crystal  case  theory  remark  result
chlorine-terminated Si(001) 2×1 surface  band of the antisymmetric Ge-H stretch of GeH3 bonded to Ge (2 modes per cell) at the reacting site after the step GeH4(g) + Cl* → GeH3* + HCl(g) (at a surface Ge atom next to Si), 2.4 nm² per periodic cell  DFT-PBEsol  the product may have lower forms  harmonic freq. (intensity-weighted avg.) 2126 cm^-1
OH-terminated α-cristobalite SiO2(101) with 4.9 single Si-OH groups per nm²  band of the symmetric C-H stretch of CH2 bonded to two C (mixed with the symmetric C-H stretch of CH3 bonded to C; one mode per cell) at the reacting site after the step O-H* + Si(nPr)Cl3 → O-Si(nPr)Cl2* + HCl, 1.6 nm² per periodic cell  DFT-PBEsol  such values missed their lab check in r2SCAN+rVV10; the product may have lower forms  harmonic vibrational frequency 2951 cm^-1